- an adlayer of SiH on Ir(211), 1.09 nm² cell: rev-vdW-DF2 (remark: lies above a mixture of thinner and denser layers in rev-vdW-DF2) mean formation energy per adsorbate (12.8 per nm², against SiH4(g) and H2(g)) -1.55 eV
- an adlayer of TiCp on Al-terminated γ-TiAl(110), 1.83 nm² cell: rev-vdW-DF2 (remark: not checked against measurements; the program warned about an electronic state) mean formation energy per adsorbate (0.5 per nm², against Ti(s), CH4(g) and H2(g)) 3.79 eV, mean formation energy per adsorbate (1.1 per nm², against Ti(s), CH4(g) and H2(g)) 3.77 eV, mean formation energy per adsorbate (1.6 per nm², against Ti(s), CH4(g) and H2(g)) 3.75 eV, mean formation energy per adsorbate (2.2 per nm², against Ti(s), CH4(g) and H2(g)) 3.74 eV, mean formation energy per adsorbate (3.3 per nm², against Ti(s), CH4(g) and H2(g)) 3.93 eV, mean formation energy per adsorbate (3.8 per nm², against Ti(s), CH4(g) and H2(g)) 4.01 eV
- an adlayer of atomic F on Si-terminated hexagonal MoSi2(10-11), 1.07 nm² cell: RPBE//rev-vdW-DF2 (remark: not checked against measurements) mean formation energy per adsorbate (0.9 per nm², against F2(g)) -3.68 eV
- an adlayer of atomic C on Si-terminated MnP-type RhSi(011) (axes b < a < c), 1.58 nm² cell: rev-vdW-DF2 (remark: not checked against measurements; the surface itself rearranges; at best metastable in rev-vdW-DF2) mean formation energy per adsorbate (10.7 per nm², against CH4(g) and H2(g)) 3.00 eV
- overlayer of H atoms on the mixed Si/Ti termination of C54-type TiSi2(131) (axes chosen so that a < b < c), 1.11 nm² surface supercell: RPBE//rev-vdW-DF2 (remark: not checked against measurements) mean formation energy per adsorbate (0.9 per nm², against H2(g)) -0.10 eV, mean formation energy per adsorbate (2.7 per nm², against H2(g)) -0.07 eV, mean formation energy per adsorbate (5.4 per nm², against H2(g)) -0.05 eV, mean formation energy per adsorbate (8.1 per nm², against H2(g)) -0.05 eV, mean formation energy per adsorbate (10.9 per nm², against H2(g)) -0.06 eV, mean formation energy per adsorbate (13.6 per nm², against H2(g)) -0.04 eV
- adlayer of RhCp on Rh(111), 1.57 nm² surface supercell: r2SCAN+rVV10//rev-vdW-DF2 (remark: not checked against measurements; the slab's lower magnetic state isn't used) mean formation energy per adsorbate (0.6 per nm², against Rh(s), CH4(g) and H2(g)) 5.59 eV, mean formation energy per adsorbate (1.9 per nm², against Rh(s), CH4(g) and H2(g)) 5.52 eV, mean formation energy per adsorbate (2.5 per nm², against Rh(s), CH4(g) and H2(g)) 5.55 eV, mean formation energy per adsorbate (3.2 per nm², against Rh(s), CH4(g) and H2(g)) 5.64 eV, mean formation energy per adsorbate (3.8 per nm², against Rh(s), CH4(g) and H2(g)) 5.66 eV, mean formation energy per adsorbate (4.5 per nm², against Rh(s), CH4(g) and H2(g)) 5.74 eV
- CH3C-covered Pt(111), 1.29 nm² surface supercell: r2SCAN+rVV10//rev-vdW-DF2 (remark: a forced packing, past saturation) mean formation energy per adsorbate (14.8 per nm², against CH4(g) and H2(g)) 3.76 eV
- Cp overlayer on the (110) face of tungsten, 1.78 nm² surface supercell: r2SCAN+rVV10//rev-vdW-DF2 (remark: not checked against measurements) mean formation energy per adsorbate (3.9 per nm², against CH4(g) and H2(g)) 4.57 eV
- Pt/PtSi(011), Si-terminated, axes b < a < c, 1.58 nm² surface supercell: r2SCAN+rVV10//rev-vdW-DF2 (remark: not checked against measurements; lies above a mixture of thinner and denser layers in rev-vdW-DF2) mean formation energy per adsorbate (2.5 per nm², against Pt(s)) 0.23 eV
- F overlayer of adatoms on Si-terminated Mo5Si3(110), 1.01 nm² surface supercell: rev-vdW-DF2 (remark: not checked against measurements; the surface itself rearranges; at best metastable in rev-vdW-DF2; may be far too high, as forms that rebuild the surface were set aside) mean formation energy per adsorbate (17.9 per nm², against F2(g)) -3.43 eV
- an adlayer of atomic B on Ru(10-11), 0.93 nm² cell: r2SCAN+rVV10//rev-vdW-DF2 mean formation energy per adsorbate (1.1 per nm², against BH3(g) and H2(g)) -2.43 eV, mean formation energy per adsorbate (4.3 per nm², against BH3(g) and H2(g)) -2.22 eV, mean formation energy per adsorbate (7.6 per nm², against BH3(g) and H2(g)) -1.98 eV, mean formation energy per adsorbate (11.9 per nm², against BH3(g) and H2(g)) -1.72 eV, mean formation energy per adsorbate (15.1 per nm², against BH3(g) and H2(g)) -1.60 eV, mean formation energy per adsorbate (17.3 per nm², against BH3(g) and H2(g)) -1.56 eV
- atomic chlorine adsorbed as a layer on Al/Ir-terminated IrAl(110), 1.02 nm² surface supercell: RPBE//rev-vdW-DF2 (remark: not checked against measurements) mean formation energy per adsorbate (8.8 per nm², against Cl2(g)) -1.29 eV, mean formation energy per adsorbate (11.7 per nm², against Cl2(g)) -0.84 eV
- adlayer of atomic Ni on Ni-terminated δ-Ni2Si(100) (axes b < a < c), 1.05 nm² surface supercell: RPBE//rev-vdW-DF2 (remark: not checked against measurements) mean formation energy per adsorbate (1.0 per nm², against Ni(s)) -0.08 eV, mean formation energy per adsorbate (22.9 per nm², against Ni(s)) 0.17 eV
- C/θ-CuAl2(001) adlayer system with atomic C on the Al termination, 1.46 nm² surface supercell: RPBE//rev-vdW-DF2 (remark: not checked against measurements; the surface itself rearranges; at best metastable in rev-vdW-DF2) mean formation energy per adsorbate (12.3 per nm², against CH4(g) and H2(g)) 2.63 eV
- adlayer of atomic N on N-terminated ε-TaN(10-11), 1.12 nm² surface supercell: RPBE//rev-vdW-DF2 (remark: not checked against measurements; the surface itself rearranges; a forced packing, past saturation) mean formation energy per adsorbate (11.6 per nm², against N2(g)) 0.86 eV
- atomic hydrogen adsorbed as a layer on Co/Si-terminated CoSi(100), 1.17 nm² surface supercell: optB88-vdW//rev-vdW-DF2 (remark: not checked against measurements; lies above a mixture of thinner and denser layers in rev-vdW-DF2) mean formation energy per adsorbate (2.6 per nm², against H2(g)) -0.19 eV, mean formation energy per adsorbate (5.1 per nm², against H2(g)) -0.19 eV
- SiCl-covered Mo(321), 1.11 nm² surface supercell: rev-vdW-DF2 (remark: at best metastable in rev-vdW-DF2) mean formation energy per adsorbate (0.9 per nm², against SiH4(g), HCl(g) and H2(g)) -2.83 eV, mean formation energy per adsorbate (2.7 per nm², against SiH4(g), HCl(g) and H2(g)) -2.79 eV, mean formation energy per adsorbate (3.6 per nm², against SiH4(g), HCl(g) and H2(g)) -2.74 eV, mean formation energy per adsorbate (5.4 per nm², against SiH4(g), HCl(g) and H2(g)) -2.68 eV, mean formation energy per adsorbate (10.8 per nm², against SiH4(g), HCl(g) and H2(g)) -1.99 eV
- an adlayer of SiH3 on Ni/Si-terminated NiSi(111), 1.16 nm² cell: rev-vdW-DF2 (remark: not checked against measurements) mean formation energy per adsorbate (0.9 per nm², against SiH4(g) and H2(g)) -0.88 eV, mean formation energy per adsorbate (2.6 per nm², against SiH4(g) and H2(g)) -0.87 eV, mean formation energy per adsorbate (3.5 per nm², against SiH4(g) and H2(g)) -0.81 eV, mean formation energy per adsorbate (4.3 per nm², against SiH4(g) and H2(g)) -0.76 eV, mean formation energy per adsorbate (5.2 per nm², against SiH4(g) and H2(g)) -0.70 eV, mean formation energy per adsorbate (6.0 per nm², against SiH4(g) and H2(g)) -0.59 eV
- layer of Me-amd* on Co(0001), 0.85 nm² cell, Me-amd: N,N'-dimethylacetamidinate: rev-vdW-DF2 (remark: not checked against measurements; a forced packing, past saturation) mean formation energy per adsorbate (4.7 per nm², against CH4(g), NH3(g) and H2(g)) 4.37 eV
- MeC(NMe)2 adsorbed on the Al/Co-terminated CoAl(110) surface, 1.6 nm² cell, Me-amd: N,N'-dimethylacetamidinate: RPBE//rev-vdW-DF2 (remark: not checked against measurements; at best metastable in rev-vdW-DF2; a forced packing, past saturation; the program warned about an electronic state) mean formation energy per adsorbate (5.0 per nm², against CH4(g), NH3(g) and H2(g)) 7.40 eV
- adlayer of CN on the Al-terminated (110) surface of Al3Ti, 1.4 nm² surface supercell: r2SCAN+rVV10//rev-vdW-DF2 (remark: not checked against measurements; the surface itself rearranges) mean formation energy per adsorbate (2.9 per nm², against CH4(g), NH3(g) and H2(g)) 2.20 eV, mean formation energy per adsorbate (4.3 per nm², against CH4(g), NH3(g) and H2(g)) 2.16 eV
- adlayer of MoCp on Si-terminated Mo3Si(110), 2.03 nm² surface supercell: rev-vdW-DF2 (remark: not checked against measurements) mean formation energy per adsorbate (0.5 per nm², against Mo(s), CH4(g) and H2(g)) 4.23 eV, mean formation energy per adsorbate (1.0 per nm², against Mo(s), CH4(g) and H2(g)) 4.27 eV, mean formation energy per adsorbate (1.5 per nm², against Mo(s), CH4(g) and H2(g)) 4.31 eV, mean formation energy per adsorbate (2.0 per nm², against Mo(s), CH4(g) and H2(g)) 4.30 eV, mean formation energy per adsorbate (3.0 per nm², against Mo(s), CH4(g) and H2(g)) 4.63 eV, mean formation energy per adsorbate (3.4 per nm², against Mo(s), CH4(g) and H2(g)) 4.79 eV
- CHC/HfN(100), Hf/N-terminated surface, 1.03 nm² surface supercell: r2SCAN+rVV10//rev-vdW-DF2 (remark: not checked against measurements; the program warned about an electronic state) mean formation energy per adsorbate (1.0 per nm², against CH4(g) and H2(g)) 3.15 eV, mean formation energy per adsorbate (7.8 per nm², against CH4(g) and H2(g)) 3.49 eV
- NH-covered Cu(111), 0.9 nm² surface supercell: optB88-vdW//rev-vdW-DF2 (remark: the surface itself rearranges) mean formation energy per adsorbate (6.7 per nm², against NH3(g) and H2(g)) 0.80 eV, mean formation energy per adsorbate (8.9 per nm², against NH3(g) and H2(g)) 0.99 eV